{"compound": "a free-standing (-111) film of 6 cation layers cut from monoclinic (P21/c) ZrO2", "system": "bare, doped with 1 Ca for Zr and 1 O vacancy per 44 Å² cell, dopants in the outermost cation layer", "method": "one-shot HSE06 on r²SCAN+rVV10 orbitals and geometries", "remark": "not checked against measurements", "solution energy (taking up rock-salt CaO and giving off monoclinic ZrO2) [eV per Ca]": -0.645}
{"compound": "freestanding (001)-oriented HfO2 thin film 6 cation layers thick, cut from the ferroelectric orthorhombic Pca2_1 phase", "system": "1×2 slab, polar c axis, OH⁻ and H⁺ adsorbed on the positive and negative faces respectively (2 each), 1 Ca-for-Hf substitution and 1 O vacancy, counts per 52 Å² cell, dopants mid-slab", "method": "r²SCAN+rVV10", "remark": "not checked against measurements; includes a lasting rearrangement of the host; includes a rearrangement of a face", "solution energy (taking up rock-salt CaO and giving off monoclinic HfO2) [eV per Ca]": -0.030}
{"compound": "m-Hf0.5Zr0.5O2 (001) slab in vacuum (P21/c, 6 cation layers)", "system": "Hf and Zr planes in alternation, 2×1 cell, bare slab, 1 Ca substituted for Hf and 1 O vacancy per 53 Å² cell, dopants in the surface cation layer of the pre-doping lower-vacuum-level face", "method": "LDA on r²SCAN+rVV10 geometries", "remark": "not checked against measurements", "solution energy (taking up rock-salt CaO and giving off monoclinic HfO2) [eV per Ca]": -1.209, "change on doping in the vacuum-level step (face with the higher vacuum level before doping minus face with the lower vacuum level before doping) [eV]": 0.91}